First-principles data

r2SCAN gives SnPd₅Tb (P4/mmm, tetragonal) a lowest formation energy of an AB + BA antisite defect pair of 2.11 eV.